First-principles data

compound & symmetry & case & functional & remark & result \\
\hline
pristine RuAl(110) & - & surface Ru atom (bonded to H, 6 Al and 4 Ru, and to C and In of the adsorbate; 0.2 Å above the adsorbate-free surface's top heavy atom; one of 2 alike) beside intact adsorbed InMe3, adsorbed at a surface density of 1.00 × 10¹⁴ per cm² & r2SCAN on r2SCAN+rVV10 geometries & at best metastable, as a reacted form is lower & Bader charge of Ru (ground state) -1.44 e; Bader charge of Ru (with the core hole, counting its charge) -1.30 e \\
gas-phase reaction AlCl3 → AlCl2 + Cl & - & - & rev-vdW-DF2//PBE0-D3(BJ) & not checked against measurements & reaction enthalpy at 298 K 460.0 kJ/mol \\
the reaction SiHBr3* → SiBr3* + H* on Si-terminated C54-TiSi2(111) & - & - & optB88-vdW//rev-vdW-DF2 & the same calculation in rev-vdW-DF2 missed its lab check; no saddle, as the path falls straight to the products & energy of the proposed path's top above the adsorbed reactant 0.02 eV; energy of the proposed path's top relative to the gas-phase reactant -0.56 eV \\
amorphous In-Ga-Zn oxide (In:Ga:Zn = 1:1:2) & - & Ga atom (bonded to 4 O; 3.25 Å from the defect) at an O vacancy holding one H (charge +1; as H on metal; the missing O was bonded to 1 In, 1 Ga and 1 Zn; nearest metals Ga at 1.6 Å, In at 2.1 Å, Zn at 2.4 Å, Zn at 3.2 Å and Zn at 3.3 Å) & DFT-r2SCAN & such values missed their lab check; a learned potential made the glass & quadrupole coupling C_Q of ⁷¹Ga -18.1 MHz; field-gradient asymmetry η 0.56 \\
the gas-phase addition MoO2F2 + SiH4 → Mo(SiH3O)(OH)F2 & - & - & transition-state theory with Eckart tunneling on ωB97M-V//ωB97X-D3(BJ) & not checked against measurements; needs a change of spin, so may be far slower; may be far slower at low pressure; a path in another spin may be far faster & log10 of the reaction probability per collision (100 °C, singlet path, high-pressure limit) -28.2; log10 of the reaction probability per collision (200 °C, singlet path, high-pressure limit) -23.3; log10 of the reaction probability per collision (300 °C, singlet path, high-pressure limit) -19.9; log10 of the reaction probability per collision (400 °C, singlet path, high-pressure limit) -17.6 \\
Rh(111) (clean surface) & - & F atom (bonded to C; one of 2 alike) of intact adsorbed CF2, adsorbed at a surface density of 1.01 × 10¹⁴ per cm² & r2SCAN ΔSCF on r2SCAN+rVV10 geometries & its lab check passed, but had no case like this & core-level F 1s binding energy (from the Fermi level, calibrated to one measured line) 685.50 eV \\
bare Si(001)-2×1 surface & - & reaction Si3H8(g) → Si2H5* + SiH3* (dissociative adsorption; the two halves go to facing atoms of two dimer rows) at whichever two nearby dimer atoms give the lowest path (bare Si and bare Si), cell cross-section 2.36 nm² parallel to the surface & RPBE//r2SCAN+rVV10 & r2SCAN+rVV10 missed its lab check on barriers; a lower path may exist; a state with two lone dangling bonds may have a lower, spin-polarized form; its electronic state is in doubt & activation barrier (from the adsorbed state) 1.20 eV; transition-state energy (relative to the separated reactants) 1.39 eV; reverse barrier 2.58 eV; overall barrier (largest rise from any state to a later one) 1.39 eV \\
gas-phase ion-pair formation e⁻ + Zn(nBu) → Zn⁺ + nBu⁻ + e⁻ & - & - & r2SCAN-D4//ωB97X-D3(BJ) & not checked against measurements & thermochemical threshold energy at 0 K 10.12 eV \\
substrate-free 1L 2H-MoS$_2$ with one Ru adatom & - & - & rev-vdW-DF2 & not checked against measurements & binding energy of the free neutral atom to the sheet (positive if bound) 3.20 eV \\
amorphous oxide with a metal composition of In:Ga:Zn = 4:2:3 & - & O atom (bonded to 2 In and 1 Ga at 1.87 to 2.32 Å), pristine, quenched model 1 & DFT-r2SCAN & such values missed their lab check; a learned potential made the glass & quadrupole coupling C_Q of ¹⁷O 5.04 MHz; field-gradient asymmetry η 0.47 \\
amorphous indium gallium oxide with an atomic In:Ga ratio of 1:5 & - & O atom (bonded to 3 Ga; 3.33 Å from the defect) at interstitial H (charge +1; as a hydroxyl; nearest metals Ga at 2.3 Å, Ga at 2.4 Å, Ga at 2.5 Å, Ga at 2.8 Å and Ga at 3.4 Å) & DFT-r2SCAN & such values missed their lab check; a learned potential made the glass; includes a lasting rearrangement of the glass & quadrupole coupling C_Q of ¹⁷O 5.25 MHz; field-gradient asymmetry η 0.58 \\
gas-phase reaction e + Ni(C$_2$H$_4$) → C$_2$H$_4$⁺ + Ni + 2e & - & - & CCSD(T)//ωB97X-D3(BJ) & not checked against measurements; some of this molecule's thresholds have a large triples correction & thermochemical threshold energy at 0 K 12.10 eV \\
a shorted capacitor of tetragonal (P4mm) PbTiO3 (001) between Pt(001) electrodes & - & 17 cation planes thick, ending in TiO2, fcc Pt strained to fit the film, abrupt single-domain model, with Hf in place of all the outermost cations at its top interface, polarized away from the top interface & r2SCAN+rVV10 & the same calculation in HSE06 missed its lab check & electron barrier (interface that the polarization points away from) 0.57 eV; electron barrier (interface that the polarization points toward) 0.53 eV; hole barrier (interface that the polarization points away from) 1.47 eV; hole barrier (interface that the polarization points toward) 1.51 eV \\
unsupported 3-cation-layer (111) slab cleaved from ferroelectric o-Hf$_{0.5}$Zr$_{0.5}$O$_2$ (Pca21) & - & 1 O²⁻ per 91 Å² in excess on the positive surface with an equal deficit on the negative surface, 1×2 cell, Hf and Zr occupying alternate planes, polar along c & r2SCAN+rVV10 & not checked against measurements & mean bond length in cation layer 1 (counted from the polarization's positive face) 2.102 Å; mean bond length in cation layer 2 (counted from the polarization's positive face) 2.136 Å; mean bond length in cation layer 3 (counted from the polarization's positive face) 2.112 Å \\
IGZO & P2/m & vanadium atom occupying a gallium lattice site, ordered cation sublattice, most stable configuration taken separately for each charge state & DFT-HSE06 & not checked against measurements & relaxation volume (charge 0) 1.7 Å³ \\
wurtzite GaN with Sb on 16.7% of the cation sites & - & stress-free, one quasi-random Ga40Sb8N48 cell & DFT-HSE06 & not checked against measurements & static permittivity perpendicular to c (at fixed strain) 16.26; static permittivity along c (at fixed strain) 16.81 \\